First-principles data

Task: estimate the r2SCAN result for palladium copper germanide (PdCuGe) in C2/m.
Answer: width of hyperbolic range 0.00 eV and mean interband ε2 from 800 to 2500 nm 44

Q: What does r2SCAN give for the Y-Pd-Zn compound Y₃Pd₄Zn₄ in Immm?
A: The permittivity at 633 nm (ε1) is -11 and the permittivity at 633 nm (ε2) is 15.

Q: What does r2SCAN give for La2Ir4Sb3As in P-4m2?
A: The states at the Fermi level per eV per atom of its element (La 5d) is 0.54, the states at the Fermi level per eV per atom of its element (La 4f) is 0.11, the states at the Fermi level per eV per atom of its element (Ir 5d) is 0.59, the states at the Fermi level per eV per atom of its element (Sb 5s) is 0.026, the states at the Fermi level per eV per atom of its element (Sb 5p) is 0.30 and the states at the Fermi level per eV per atom of its element (As 4s) is 0.056.

Q: What does r2SCAN give for the Sc-Rh-Cu compound Sc₃Rh₂Cu in P4/mmm?
A: The colour CIELAB (L*) is 73, the colour CIELAB (a*) is 6, the colour CIELAB (b*) is 17 and the colour CIELAB (C*) is 18.